Calculated properties

- BaNiP2 [#51]: HSE06 calculated band gap 0.97 eV